Calculated properties

Formula & Space group & Method & Result \\
\hline
ZrCuNaSe$_3$ & Pnma & an independent-particle absorption spectrum (r²SCAN, shifted to HSE06's gap) & photon energy at α = 1 × 10⁴ cm⁻¹ 1.18 eV; ε$_∞$ (IPA) 8.01; Δn(ω→0) in the IPA 0.369; static refractive index in the independent-particle approximation 2.83; polarization-dependent absorption edge shift 0.61 eV; theoretical absorption onset relative to the band gap 0.15 eV \\
CaB3C4N & Amm2 & HSE06 & magnetic moment 0.0 μB per atom \\
BiTeBr & P3m1 & r²SCAN+D4 & static relative permittivity 24 \\
D022 Al$_3$Ti & - & r2SCAN & 300 K resistivity of 8-nm-wide square nanowires calculated with the r²SCAN functional 26.9 μΩ cm; electronic thermal conductivity at 300 K 76 W/(m K) \\
IrY$_2$Ge$_2$ & C2/m & r²SCAN+rVV10, from the Fermi surface & average plasma frequency ω$_p$ 2.92 eV \\
orthorhombic C3 Hf2 U1 & No. 71 & r2SCAN & calculated density 12.95 g/cm3; energy above the convex hull of competing phases 22 meV per atom; E$_{coh}$ per atom 7.63 eV atom⁻¹; total DOS at the Fermi energy 0.38 per eV per atom \\
TeCl$_2$ & C2 & r²SCAN+rVV10 & cell volume per atom 29 Å3/atom \\
BiLiRbCsO$_4$ & Cmc2$_1$ & r2SCAN & theoretical minimum direct band gap 2.27 eV \\